Computed values

[PBEsol+DMFT] CrCoNi2 [P4/mmm]: largest lasting magnetic moment of any d shell in the paramagnetic regime = 1.977 Bohr magnetons, largest instantaneous d-shell magnetic moment = 2.770 Bohr magnetons, quasiparticle mass enhancement 1/Z = 2.886
[PBEsol+DMFT] IrNbSi2 [Pmc2_1, orthorhombic]: largest lasting magnetic moment of any d shell in the paramagnetic regime = 0.083 Bohr magnetons, largest instantaneous d-shell magnetic moment = 1.695 Bohr magnetons, quasiparticle mass enhancement 1/Z = 1.066
[PBEsol+DMFT] AlNiSb [F-43m, cubic]: largest lasting magnetic moment of any d shell in the paramagnetic regime = 0.039 Bohr magnetons, largest instantaneous d-shell magnetic moment = 0.943 Bohr magnetons, quasiparticle mass enhancement 1/Z = 1.099
[PBEsol+DMFT] NbSn3S8 [P-3m1]: largest lasting magnetic moment of any d shell in the paramagnetic regime = 0.379 Bohr magnetons, largest instantaneous d-shell magnetic moment = 1.663 Bohr magnetons, quasiparticle mass enhancement 1/Z = 1.213
[PBEsol+DMFT] cubic perovskite MoBaO3 [Pm-3m, cubic], +1% [001] uniaxial strain, lateral dimensions fixed: largest lasting magnetic moment of any d shell in the paramagnetic regime = 0.609 Bohr magnetons, largest instantaneous d-shell magnetic moment = 1.811 Bohr magnetons, quasiparticle mass enhancement 1/Z = 1.622
[PBEsol+DMFT] CoNi3 [C2/m]: largest lasting magnetic moment of any d shell in the paramagnetic regime = 0.950 Bohr magnetons, largest instantaneous d-shell magnetic moment = 1.660 Bohr magnetons, quasiparticle mass enhancement 1/Z = 2.265
[PBEsol+DMFT] NiRu [P-3m1, trigonal]: largest lasting magnetic moment of any d shell in the paramagnetic regime = 0.199 Bohr magnetons, largest instantaneous d-shell magnetic moment = 1.575 Bohr magnetons, quasiparticle mass enhancement 1/Z = 1.558
[PBEsol+DMFT] Fe2CaSi2 [I4/mmm, tetragonal]: largest lasting magnetic moment of any d shell in the paramagnetic regime = 1.167 Bohr magnetons, largest instantaneous d-shell magnetic moment = 2.019 Bohr magnetons, quasiparticle mass enhancement 1/Z = 2.582
[PBEsol+DMFT] Rh3Mg2In [P-3m1]: largest lasting magnetic moment of any d shell in the paramagnetic regime = 0.057 Bohr magnetons, largest instantaneous d-shell magnetic moment = 1.064 Bohr magnetons, quasiparticle mass enhancement 1/Z = 1.134
[PBEsol+DMFT] Ti3W3Al2C4 [P-3m1]: largest lasting magnetic moment of any d shell in the paramagnetic regime = 0.043 Bohr magnetons, largest instantaneous d-shell magnetic moment = 1.537 Bohr magnetons, quasiparticle mass enhancement 1/Z = 1.027
[PBEsol+DMFT] A15 SnMo3 [Pm-3n, cubic], (001) plane strained biaxially by -3%: largest lasting magnetic moment of any d shell in the paramagnetic regime = 0.092 Bohr magnetons, largest instantaneous d-shell magnetic moment = 1.756 Bohr magnetons, quasiparticle mass enhancement 1/Z = 1.113
[PBEsol+DMFT] vaesite (NiS2): largest lasting magnetic moment of any d shell in the paramagnetic regime = 0.412 Bohr magnetons, largest instantaneous d-shell magnetic moment = 1.123 Bohr magnetons, quasiparticle mass enhancement 1/Z = 1.764